First-principles data

DD-PBE0 + transition-state theory with r²SCAN prefactors gives an O vacancy in amorphous In-Ga oxide (In:Ga = 1:1) (180-atom sample no. 1) (remark: a learned potential made the glass; not checked against measurements) a log10 of the defect diffusion coefficient in cm²/s for charge state +2 at 100 °C of -22.1, a log10 of the defect diffusion coefficient in cm²/s for charge state +2 at 200 °C of -17.7, a log10 of the defect diffusion coefficient in cm²/s for charge state +2 at 300 °C of -14.9 and a log10 of the defect diffusion coefficient in cm²/s for charge state +2 at 400 °C of -12.9.

DD-PBE0 + transition-state theory with r²SCAN prefactors gives oxygen vacancy in amorphous mixed In–Zn oxide, metal ratio In:Zn = 2:1 (simulation cell of 168 atoms, sample ID 3) (remark: a learned potential made the glass; not checked against measurements; corrected for the glass's own relaxation; a lower path may be missing) a log10 of the defect diffusion coefficient in cm²/s for charge state +2 at 100 °C of -16.6, a log10 of the defect diffusion coefficient in cm²/s for charge state +2 at 200 °C of -13.1, a log10 of the defect diffusion coefficient in cm²/s for charge state +2 at 300 °C of -10.9 and a log10 of the defect diffusion coefficient in cm²/s for charge state +2 at 400 °C of -9.4.

HISS + transition-state theory with r²SCAN prefactors predicts that H interstitial in amorphous In-Ga-Zn-O (In:Ga:Zn = 1:2:1) (simulation cell of 171 atoms, sample ID 1) (remark: a learned potential made the glass; the activation energy is too high, to judge by measurements) has a log10 of the defect diffusion coefficient in cm²/s for charge state +1 at 100 °C of -19.4, a log10 of the defect diffusion coefficient in cm²/s for charge state +1 at 200 °C of -15.7, a log10 of the defect diffusion coefficient in cm²/s for charge state +1 at 300 °C of -13.3 and a log10 of the defect diffusion coefficient in cm²/s for charge state +1 at 400 °C of -11.6.

HISS + transition-state theory with r²SCAN prefactors gives H interstitial in amorphous In-Ga-Zn-O (In:Ga:Zn = 3:1:2) (sample-averaged) (remark: a learned potential made the glass; the activation energy is too high, to judge by measurements) a log₁₀ D_eff (cm² s⁻¹) at 100 °C, accounting for trapping in charge state -1, with the Fermi level at the conduction-band minimum of -18.4, a log₁₀ D_eff (cm² s⁻¹) at 200 °C, accounting for trapping in charge state -1, with the Fermi level at the conduction-band minimum of -14.8, a log₁₀ D_eff (cm² s⁻¹) at 300 °C, accounting for trapping in charge state -1, with the Fermi level at the conduction-band minimum of -12.5 and a log₁₀ D_eff (cm² s⁻¹) at 400 °C, accounting for trapping in charge state -1, with the Fermi level at the conduction-band minimum of -10.8.